First-principles data

[HSE06 on r²SCAN geometries] amorphous oxide of In and Zn in the atomic ratio 5:1, In atom (bonded to 6 O; 3.09 Å from the defect) at interstitial H (charge +1; as a hydroxyl; nearest metals In at 2.6 Å, In at 2.6 Å, In at 2.6 Å, In at 2.8 Å and Zn at 2.8 Å) (remark: such values missed their lab check, which had only other elements; a learned potential made the glass; includes a lasting rearrangement of the glass): ¹¹⁵In nuclear quadrupole coupling constant (C_Q) = -158 MHz
[r²SCAN] a-In–Ga–Zn–O with cation ratio In:Ga:Zn = 2:3:1, In atom (bonded to 6 O at 2.09 to 2.30 Å), defect-free quenched configuration #5 (remark: such values missed their lab check, which had only other elements; a learned potential made the glass; the sign means little, as η is near 1): ¹¹⁵In nuclear quadrupole coupling constant (C_Q) = -109 MHz, quadrupolar asymmetry parameter ηQ = 0.98
[r²SCAN] amorphous oxide of In and Zn in the atomic ratio 1:3, In atom (with a share of the trapped electrons; neighbours O at 2.20, 2.28, 2.29 and 2.31 Å; nearest metal Zn at 2.73 Å; 1.7 Å from the defect) at an O vacancy with one H 3.4 Å away (charge -1; as H on metal; the missing O was bonded to 3 In and 1 Zn; the metals nearest to the vacant site are In at 1.7 Å, Zn at 2.0 Å, Zn at 2.2 Å, Zn at 2.7 Å and Zn at 3.0 Å) (remark: such values missed their lab check, which had only other elements; a learned potential made the glass; it may ionize in a larger cell; metals trap two of the electrons, and in HSE06 such forms are almost never as stable as charge +1): ¹¹⁵In nuclear quadrupole coupling constant (C_Q) = -203 MHz, quadrupolar asymmetry parameter ηQ = 0.54
[r²SCAN] amorphous oxide of In and Zn in the atomic ratio 2:1, In atom (bonded to 5 O; 3.99 Å from the defect) at an O vacancy with one H 3.8 Å away (charge -1; as H on metal; the missing O was bonded to 3 In and 1 Zn; the metals nearest to the vacant site are Zn at 1.8 Å, In at 1.8 Å, In at 2.2 Å, Zn at 2.9 Å and In at 3.2 Å) (remark: such values missed their lab check, which had only other elements; a learned potential made the glass; it may ionize in a larger cell; metals trap two of the electrons, and in HSE06 such forms are almost never as stable as charge +1): ¹¹⁵In nuclear quadrupole coupling constant (C_Q) = -148 MHz, quadrupolar asymmetry parameter ηQ = 0.16
[HSE06 on r²SCAN geometries] a-In–Ga–Zn–O with cation ratio In:Ga:Zn = 3:1:1, In atom (neighbours O at 2.08, 2.12, 2.14, 2.15 and 2.22 Å; nearest metal Zn at 3.27 Å; 2.44 Å from the defect) at an O vacancy (charge +2; the missing O was bonded to 3 In; nearest metals In at 2.4 Å, In at 2.5 Å, In at 3.0 Å, Zn at 3.1 Å and In at 3.2 Å) (remark: such values missed their lab check, which had only other elements; a learned potential made the glass): ¹¹⁵In nuclear quadrupole coupling constant (C_Q) = 284 MHz, quadrupolar asymmetry parameter ηQ = 0.62
[LAK on r²SCAN geometries] a-In–Ga–Zn–O with cation ratio In:Ga:Zn = 2:1:3, In atom (bonded to 5 O and 1 H; to 6 O without the defect; 2.12 Å from the defect) at an O vacancy holding one H (charge -1; as H on metal; the missing O was bonded to 1 In and 3 Zn; nearest metals Zn at 2.0 Å, Zn at 2.2 Å, In at 2.2 Å, Zn at 2.4 Å and Zn at 3.2 Å) (remark: such values missed their lab check, which had only other elements; a learned potential made the glass; it may ionize in a larger cell; metals trap two of the electrons, and in HSE06 such forms are almost never as stable as charge +1): ¹¹⁵In nuclear quadrupole coupling constant (C_Q) = -174 MHz
[r²SCAN] amorphous In-Ga-Zn oxide (In:Ga:Zn = 2:1:2), In atom (bonded to 5 O at 2.03 to 2.46 Å), defect-free, quenched sample 6 (remark: such values missed their lab check, which had only other elements; a learned potential made the glass): ¹¹⁵In nuclear quadrupole coupling constant (C_Q) = -311 MHz, quadrupolar asymmetry parameter ηQ = 0.59
[r²SCAN] amorphous oxide of In and Ga in the atomic ratio 1:2, In atom (bonded to 5 O at 2.03 to 2.23 Å), defect-free quenched configuration #7 (remark: such values missed their lab check, which had only other elements; a learned potential made the glass): ¹¹⁵In nuclear quadrupole coupling constant (C_Q) = -288 MHz, quadrupolar asymmetry parameter ηQ = 0.76
[HSE06 on r²SCAN geometries] amorphous oxide of In and Ga in the atomic ratio 3:1, In atom (bonded to 6 O; 2.65 Å from the defect) at interstitial H (charge +1; as a hydroxyl; nearest metals In at 2.5 Å, In at 2.7 Å, In at 2.9 Å, In at 3.2 Å and In at 3.3 Å) (remark: such values missed their lab check, which had only other elements; a learned potential made the glass): ¹¹⁵In nuclear quadrupole coupling constant (C_Q) = -179 MHz
[HSE06 on r²SCAN geometries] a-In–Ga–Zn–O with cation ratio In:Ga:Zn = 1:3:6, In atom (bonded to 5 O; 3.50 Å from the defect) at an O vacancy (charge +2; the missing O was bonded to 1 Ga and 3 Zn; nearest metals Zn at 2.0 Å, Zn at 2.5 Å, Zn at 2.8 Å, Zn at 2.8 Å and Ga at 3.0 Å) (remark: such values missed their lab check, which had only other elements; a learned potential made the glass; includes a lasting rearrangement of the glass; the sign means little, as η is near 1): ¹¹⁵In nuclear quadrupole coupling constant (C_Q) = 263 MHz
[r²SCAN] a-In–Ga–Zn–O with cation ratio In:Ga:Zn = 5:1:6, In atom (bonded to 5 O; to 6 O without the defect; 2.49 Å from the defect) at an O vacancy with one H 2.5 Å away (charge -1; as H on metal; the missing O was bonded to 2 In and 2 Zn; the metals nearest to the vacant site are In at 1.6 Å, In at 1.9 Å, In at 2.5 Å, Zn at 2.5 Å and Zn at 2.8 Å) (remark: such values missed their lab check, which had only other elements; a learned potential made the glass; it may ionize in a larger cell; metals trap two of the electrons, and in HSE06 such forms are almost never as stable as charge +1; includes a lasting rearrangement of the glass; the sign means little, as η is near 1): ¹¹⁵In nuclear quadrupole coupling constant (C_Q) = 134 MHz, quadrupolar asymmetry parameter ηQ = 0.94
[r²SCAN] a-In–Ga–Zn–O with cation ratio In:Ga:Zn = 1:2:1, In atom (bonded to 6 O at 2.11 to 2.27 Å), defect-free quenched configuration #7 (remark: such values missed their lab check, which had only other elements; a learned potential made the glass): ¹¹⁵In nuclear quadrupole coupling constant (C_Q) = -124 MHz, quadrupolar asymmetry parameter ηQ = 0.43
[HSE06 on r²SCAN geometries] amorphous oxide of In and Ga in the atomic ratio 2:1, In atom (bonded to 6 O; 3.85 Å from the defect) at an O vacancy with one H 2.6 Å away (charge -1; as H on metal; the missing O was bonded to 3 In and 1 Ga; the metals nearest to the vacant site are In at 1.7 Å, Ga at 2.2 Å, In at 2.2 Å, Ga at 2.5 Å and Ga at 3.5 Å) (remark: such values missed their lab check, which had only other elements; a learned potential made the glass; metals trap two of the electrons, and in HSE06 such forms are almost never as stable as charge +1): ¹¹⁵In nuclear quadrupole coupling constant (C_Q) = 124 MHz
[r²SCAN] a-In–Ga–Zn–O with cation ratio In:Ga:Zn = 10:1:1, In atom (bonded to 5 O; 2.98 Å from the defect) at an O vacancy holding two H (charge 0; as two H on metals; the missing O was bonded to 2 In and 1 Ga; nearest metals In at 1.8 Å, In at 2.1 Å, Ga at 2.9 Å, In at 3.2 Å and In at 3.5 Å) (remark: such values missed their lab check, which had only other elements; a learned potential made the glass): ¹¹⁵In nuclear quadrupole coupling constant (C_Q) = 235 MHz, quadrupolar asymmetry parameter ηQ = 0.70
[r²SCAN] a-In–Ga–Zn–O with cation ratio In:Ga:Zn = 4:1:1, In atom (bonded to 6 O at 2.10 to 2.20 Å), defect-free quenched configuration #5 (remark: such values missed their lab check, which had only other elements; a learned potential made the glass): ¹¹⁵In nuclear quadrupole coupling constant (C_Q) = 114 MHz, quadrupolar asymmetry parameter ηQ = 0.49
[r²SCAN] a-In–Ga–Zn–O with cation ratio In:Ga:Zn = 1:3:2, In atom (bonded to 5 O; 3.29 Å from the defect) at interstitial H (charge +1; as a hydroxyl; nearest metals Ga at 2.4 Å, In at 2.5 Å, In at 2.5 Å, Zn at 2.7 Å and Ga at 2.9 Å) (remark: such values missed their lab check, which had only other elements; a learned potential made the glass): ¹¹⁵In nuclear quadrupole coupling constant (C_Q) = 258 MHz, quadrupolar asymmetry parameter ηQ = 0.59